* CuGaGe3 (P3121, no. 152): GGA-PBEsol atomic volume 17 Å3/atom